Simulation summary

In₄AuIr (No. 123); r2SCAN; unscreened plasma energy of free electrons 6.77 eV; least unscreened plasma energy over polarisations 6.55 eV; lowest plasmon 12.65 eV; plasmonic quality −ε1/ε2 at 633 nm 0.90; sunlight absorbed by an opaque piece 30 %; daylight through a 10 nm film 43 %